Crystal & Space group & Case & Method & Result \\
\hline
rhombohedral Li8PtO6 (lithium platinum oxide) & R-3, No. 148 & Mn-on-Li substitution (12-fold site), 6.25% Mn substitution & DD-r2SCANH & calculated widest gap near the Fermi level 4.367 eV; calculated gap between filled and empty levels 4.367 eV; net spin moment of the cell 4 μB; largest spin moment on one atom 3.447 μB \\
trigonal Ta2TiSiC4(11-20) slab & P3m1, No. 156 & 8.2 Å thick film & GGA-PBEsol & surface energy 2.1 J/m² \\
BaMn2C2 & I4/mmm & - & optPBE-vdW & calculated band gap 0.0 eV \\
cubic Sc4As3Se & Pm-3m, No. 221 & neutral native Se interstitial, 32-atom supercell, referenced to the pure elements & SevenNet-l3i5 (machine-learned potential) & defect formation energy 2.9 eV \\